* Si_Sn in free-standing monolayer 1T-SnS₂: r²SCAN+rVV10 (remark: a further charge may be stable) stable defect charge q (E_F = midgap) 0.00 e